Crystal  Symmetry  Functional  Enthalpy of formation [eV atom⁻¹]  measured
FHK$_{2}$  R$\bar{3}$m  DFT (r2SCAN)  -1.61  -
rhombohedral Bi$_{2}$Te$_{3}$  -  optB86b-vdW  -0.22  formation enthalpy = -77.4 kJ/mol, or -0.16 eV/atom (298 K)
Rb12AgU5Br36  P-1  r2SCAN+U  -1.71  -
Sc4PtSb4  P-43m  DFT (r2SCAN)  -1.08  -
hcp In  P63/mmc  r2SCAN+rVV10  0.01  -
Sc2SiO5  C2/c  hybrid DFT (HSE06)  -3.46  -
Ba$_{2}$O$_{5}$Sc$_{2}$  P4/mbm  DFT (r2SCAN)  -3.42  -
F$_{15}$NaTa$_{2}$Zn$_{2}$  R$\bar{3}$c  DFT (r2SCAN)  -3.19  -
LaYAl2O6  Pmc21  DFT (r2SCAN)  -3.60  -
Hg$_{4}$Ra$_{5}$Sb$_{2}$  P$\bar{3}$m1  r2SCAN+D4  -0.73  -
Al$_{2}$SiZr  I$\bar{4}$m2  DFT (r2SCAN)  -0.46  -
α-VO(SO4)  P4/n  r2SCAN+U  -1.91  VO(SO4) (phase not stated): formation enthalpy = -1309 kJ/mol (298 K)
Co$_{7}$F$_{16}$Pb  C2  r2SCAN+U  -2.34  -
PbFe7Sc15InS32  Cm  DFT (r2SCAN)  -1.63  -
C$_{2}$Li$_{2}$SiZn  I$\bar{4}$2d  DFT (r2SCAN)  0.02  -
Co$_{5}$H$_{2}$Pa  Cmmm  DFT (r2SCAN)  -0.02  -
Ca2AcPI4  P3m1  DFT (r2SCAN)  -1.80  -
Ag2Hg2SiSeS4  P1  DFT (r2SCAN)  -0.35  -
Ti2Mo2GeC3  P63/mmc  DFT (r2SCAN)  -0.57  -
CsLiWSe4  I-4  r2SCAN+rVV10  -0.92  -
RbLa2Te3  P63/mmc  r2SCAN+rVV10  -1.76  -
Al$_{6}$Mg$_{9}$Na$_{8}$P$_{16}$Si  P1  HSEsol  -0.70  -
Al$_{5}$Lu$_{5}$O$_{18}$SiSr  P2$_{1}$  DFT (r2SCAN)  -3.50  -
AcCsO$_{7}$Ta$_{2}$  P4/mmm  DFT (r2SCAN)  -3.23  -